r2SCAN+D3(BJ)-ATM gives tetragonal tin monoxide (initial space group Cmce) a shear modulus (Hill average) of 28.39 GPa, a Young's modulus (Hill average) of 69.65 GPa, an elastic constant C11 of 107.4 GPa, an elastic constant C12 of 94.47 GPa, an elastic constant C13 of 12.98 GPa and an elastic constant C33 of 34.89 GPa.
HSE06 gives tetragonal perovskite barium titanate (uniaxially strained by -0.8% along [001]) a calculated smallest direct gap of 3.765 eV. In experiments on unstrained BaTiO3 (tetragonal, P4mm), the smallest direct gap is 3.13 eV (single crystal, 298 K, from k^2 extrapolation, optical absorption edge).